Calculated properties

the study of adsorption in the RPA (on RPBE's orbitals and r2SCAN's structures) gives the (110) surface of BeGeSb2 (I-42d) (sites: 1) an adsorption energy ΔE<sub>ads</sub> of S at the random-phase approximation (RPA) level of -0.65 eV.